Computed values

Crystal, Space group, System, Functional, IP [eV]
In₃GaPSb₃ (010) surface, Cm, t_film = 11.1 Å, r2SCAN, 4.90